DFT results

clean (100)-oriented TiN surface, Zr atom (in C9H24N3Zr; bonded to 3 N, and to N of the surface) of the adsorbed product of the step Zr(NEtMe)4 → Zr(NEtMe)3* + NEtMe*, adsorbate coverage of 0.86 per nm²; r2SCAN+rVV10 (remark: the product may have lower forms); shortest Zr–N bond length: 2.06 angstrom; maximum Zr–N bond length: 2.16 angstrom; Zr–N bond length to the surface: 2.12 angstrom; height above the topmost non-hydrogen atom of the adsorbate-free surface: 2.2 angstrom